Calculated properties

We ran HSE06@PBE on AsNbO4 (Pna21) (+2.4% uniaxial strain along [001], other dimensions held) and found that its calculated band gap is 4.45 eV.